Ru5Ir in P-62m, neutral Ru vacancy (next to 2 Ir and 10 Ru), 36-atom cell; PBEsol; density of states within about 0.4 eV of the Fermi energy: 0.858 states/eV per atom
La₈GeSe₇ in I4/mmm, No. 139, P substitutional on Se (site 2 of 2), 1 in 14; r2SCAN; lattice constant a: 8.673 Å; cell length c: 12.28 Å; mean dopant-site bond length (CN = 6): 2.976 Å; per-atom volume change ΔV/V0: -0.085 %
InGaAl₂N₄ in I4̄, No. 82; r2SCAN; lattice constant a: 4.569 Å; cell length c: 9.041 Å
InGaAl4P6 in P3m1, neutral Al-on-In antisite, 48-atom cell; PBEsol; computed largest energy gap near the Fermi level: 1.203 eV; computed gap between the highest occupied and lowest unoccupied levels: 1.203 eV
Y9Al3S2O in P-3m1; PBEsol; bulk modulus K: 78 GPa
Hf4PtPd in P4/mmm; PET-OMat-S (machine-learned potential); bulk modulus K: 139 GPa
ordered Cd₀.₇₅Hg₀.₂₅O(110) slab in Pmn2₁, No. 31, 9.6 Å film; PBEsol; computed bandgap energy: 0.53 eV
KCuO₂ (potassium cuprate(III)) in Cmcm, No. 63, (100)-oriented surface, 4.5 Å film; GAM; valence band maximum below the vacuum level: 3.22 eV
Co₂₀Al₃B₆ in Fm3̄m, No. 225, Se substitutional on B, 1 in 6; r2SCAN; energy of substitution: 2.17 eV
ZrAuIn in P63mc, (11-20) surface, 9.1 Å film; PBEsol; density of states within about 0.2 eV of the Fermi energy: 0.948 states/eV per atom
CaIn₂Te₄ in Cccm, No. 66, Bi substitutional on Te (site 2 of 2), 1 in 16; DD-r²SCANH; computed largest energy gap near the Fermi level: 1.037 eV; computed gap between the highest occupied and lowest unoccupied levels: 1.037 eV; total spin moment per cell: 1 μ_B; max. atomic spin moment ms: 0.371 μ_B
ScPt₂Si(110) slab in Cmcm, No. 63, 6.9 Å film; mBEEF; density of states within about 0.2 eV of the Fermi energy: 0.529 states/eV per atom
KNaIn₂I₄ in P2/m, No. 10, neutral Ar interstitial, 32-atom cell, from the pure elements; rMS-RPBEl (remark: doubtful: it includes the strain energy of another functional's geometry); formation energy E_f: 1.02 eV
PtZn₂Al in P6₃/mmc, No. 194, Si substitutional on Al, 1 in 8; r2SCAN; lattice constant a: 4.208 Å; cell length c: 8.028 Å; mean dopant-site bond length (CN = 3): 2.362 Å; per-atom volume change ΔV/V0: -0.385 %
BaPd₂P₂ in Cmme, No. 67, Ni substitutional on Pd (4-fold site), 1 in 12; PBEsol; energy of substitution: 0.38 eV
TiSiGe(010) slab in Fdd2, No. 43, 10.8 Å film; LDA; E_vac − EF: 4.20 eV
As in P-3m1, sheet, 1 layer; HSE06+BSE; EB of the lowest-lying direct exciton: 0.569 eV; lowest bright exciton energy: 2.163 eV
Y₂IrIn(110) slab in P4/mmm, No. 123, 4.9 Å film; r2SCAN; density of states within about 0.2 eV of the Fermi energy: 0.595 states/eV per atom
BaSrIn, (110)-oriented slab, about 14 Å thick; HSE06; computed bandgap energy: 0.00 eV
Sr₃CoC₃N₃(0001) slab in P6₃/m, No. 176, 8.0 Å film; PET-OMat-S (machine-learned potential); surface formation energy: 0.45 J m-2
Li6TaNb4VCo6Al6 in P1; optB88-vdW (remark: doubtful: it includes the strain energy of another functional's geometry); formation energy: -0.20 eV per atom
W2SeTe3 in Pmc21; rVV10 (remark: without LO-TO splitting); highest optical phonon frequency at Γ: 249 cm⁻¹
Ga4NP2As in Cm, Te substituting for P (site 2 of 2), 1 in 8; rev-vdW-DF2; computed gap between the highest occupied and lowest unoccupied levels: 0.000 eV
NaLi₂InF₆ in R3, No. 146, neutral Li vacancy (site 2 of 2), 40-atom cell, from the pure elements; r²SCAN+D3(BJ); formation energy E_f: 7.71 eV